Simulation summary

Calculations on the (100) surface of VMn2Al5 (space group I4/mmm) (5.7 Å film) with PBEsol yield a vacuum work function of 4.6 eV. Calculations on the hafnium sulfide Hf₂S (space group P6₃/mmc) with LDA yield an average DOS within approximately ±0.4 eV of the Fermi level of 0.480 states/eV per atom. With r2SCAN, we obtain for neutral Zr_Ag in intermetallic Zr₂AgAl (space group P4/mmm) (32-atom cell, from the pure elements) a formation energy of 0.9 eV. Calculations on intermetallic Fe₃Rh₄Cu (space group P4/mmm) with PBEsol yield an average DOS within approximately ±0.4 eV of the Fermi level of 0.973 states/eV per atom, a spin polarisation near the Fermi level of 1.99 % and a largest on-site spin moment of 3.200 μ_B. Calculations on the (11-20) surface plane of gallium aluminum nitride Ga₃AlN₄ (space group R3m) (4.7 Å film) with HSE06 yield a valence band maximum below the vacuum level of 6.1 eV. With PBEsol+SOC, we obtain for the (110) surface of Ba2PoMnO6 (space group Fm-3m) (5.8 Å film) (remark: not the ground state) a net magnetic moment μ of 0.3 μB per atom. With PBEsol, we obtain for Pd₂GdSiGe (space group Cmcm) a mean bond length at the Ge site for 5-fold coordination of 2.490 Å. Calculations on N substituting for O (3-fold site) in Gd7O12 (space group R-3) (1 in 24) with PBEsol (remark: doubtful) yield a calculated widest DOS gap near the Fermi level EF of 1.851 eV and a calculated occupied-unoccupied gap of 0.000 eV. With PBEsol, we obtain for the yttrium zirconium antimonide Y₂ZrSb₃ (space group I4/mmm) an average DOS within approximately ±0.4 eV of the Fermi level of 0.392 states/eV per atom. Calculations on neutral V_Hg (site 3 of 7) in Hg₇SeTe₆ (space group Cm) (42-atom cell, from the pure elements) with PET-OMAD-S (machine-learned potential) yield a formation energy of 1.4 eV. With PET-OMat-S+D3(BJ) (machine-learned potential), we obtain for P_Se (site 1 of 7) in cadmium zinc selenide Cd₅Zn₂Se₇ (space group Cm) (1 in 21) a substitutional energy of 1.7 eV. Calculations on the (100) surface of CsNa2TaS4 (space group I-42m) (14.4 Å film) with HSE06 yield an average distance from each atom to its closest neighbor of 2.547 Å, a distance between the top and bottom atomic planes of the slab of 13.68 Å and a minimum atomic pair distance r_min of 2.241 Å. Calculations on intermetallic CaPd₂In₇ (space group I4/mmm) with HSE06 (remark: doubtful: it includes the strain energy of another functional's geometry) yield a ΔEf of -0.5 eV atom⁻¹. With PET-OMAD-S (machine-learned potential), we obtain for Sn₂Pb₂S₃Te (space group P-1) an average volume per atom of 26 Å3/atom. Calculations on Ba₅SSe₄ (space group Immm) with HSE06 yield an a-axis length of 4.657 Å, a length of lattice vector b of 6.595 Å, a c of 23.30 Å, a calculated density of 4.801 g/cm^3, an average distance from each atom to its closest neighbor of 3.275 Å and a minimum atomic pair distance r_min of 3.234 Å. With LDA, we obtain for the (1 0 1) surface plane of lanthanum nickel silicide LaNi₄Si₂ (space group I4/mcm) (5.1 Å film) a vacuum work function of 3.6 eV. Calculations on the (11-20) surface of CsRbAuCl (space group R3m) (9.6 Å film) with r2SCAN+D3(BJ) yield an EA of 1.5 eV. Calculations on neutral Vac_Mg (site 3 of 3) in magnesium vanadium oxide Mg₅VO₆ (space group C2/m) (36-atom cell, from the pure elements) with r2SCAN yield a formation energy of 2.2 eV. Calculations on WRb₂F₄Cl₂ (space group C2/m) with PET-MAD-S 1.6 (machine-learned potential) yield a ΔEf of -2.4 eV atom⁻¹. Calculations on the magnesium cadmium zinc selenide MgCd₂Zn₂Se₅ (space group R3m) with DD-RSH-CAM yield a calculated widest DOS gap near the Fermi level EF of 2.420 eV and a calculated occupied-unoccupied gap of 2.420 eV. Calculations on the (010) surface of CsCNSe (space group Pnma) (15.9 Å film) with rSCAN yield a valence band maximum below the vacuum level of 5.4 eV. Calculations on Sb substituting for Nb in rock-salt NbC (space group Fm-3m) (1 in 16) with r2SCAN yield an a-axis length of 4.506 Å, an average distance from the impurity site to the 6 nearest atoms of 2.265 Å and a relative change in volume per atom of 1.621 %. Calculations on intermetallic Ca₂AuGa (space group P4/mmm) with PBEsol yield an average DOS within approximately ±0.2 eV of the Fermi level of 0.547 states/eV per atom, a Hill shear modulus of 24.44 GPa, an aggregate Young's modulus Y (VRH) of 62.71 GPa, an elastic constant C11 of 71.00 GPa, an elastic constant C12 of 37.39 GPa and an elastic constant C13 of 39.74 GPa. Calculations on Ta3Mo2Rh (space group Cmmm) with r2SCAN yield an a-axis length of 4.512 Å, a length of lattice vector b of 13.48 Å, a c of 3.225 Å, a calculated density of 14.18 g/cm^3, an average distance from each atom to its closest neighbor of 2.753 Å and a minimum atomic pair distance r_min of 2.734 Å. Calculations on Fe substituting for Co in VCoPtPd (space group I-4m2) (1 in 8) with r2SCAN (remark: doubtful) yield an a-axis length of 3.804 Å, a c of 7.612 Å, an average distance from the impurity site to the 12 nearest atoms of 2.699 Å and a relative change in volume per atom of 0.334 %. With HSE06, we obtain for the (1 0 0) surface plane of zirconium cobalt silicide ZrCoSi₃ (space group Cmmm) (3.8 Å film) a vacuum work function of 4.3 eV. Calculations on intermetallic Ti₂MoBi (space group P4/mmm) with r2SCAN yield an average DOS within approximately ±0.4 eV of the Fermi level of 0.669 states/eV per atom. With PBEsol+D3(BJ)-ATM, we obtain for a (001) film of TaPt2 (about 8 Å thick ({11-20} on the underlying hexagonal axes), with V for the outermost Ta) an average DOS within approximately ±0.2 eV of the Fermi level of 0.689 states/eV per atom. With PBEsol, we obtain for a (10-10) slab of scandium indium nitride Sc₂InN (about 14 Å thick (on the ordered crystal's own axes)) an average DOS within approximately ±0.2 eV of the Fermi level of 0.689 states/eV per atom. Calculations on the indium scandium oxide InSc₃O₆ (space group Cm) with PBEsol yield an orientationally averaged effective hole mass (harmonic average) of 2.728 m_e. With WC, we obtain for Nb_Ti (site 2 of 2) in intermetallic TiAl₃ (space group I4/mmm) (25% Nb) an average DOS within approximately ±0.4 eV of the Fermi level of 0.326 states/eV per atom. Calculations on I substituting for Te in PbCd3Se3Te (space group Pmm2) (1 in 4) with MVS yield a calculated widest DOS gap near the Fermi level EF of 1.975 eV and a calculated occupied-unoccupied gap of 0.000 eV.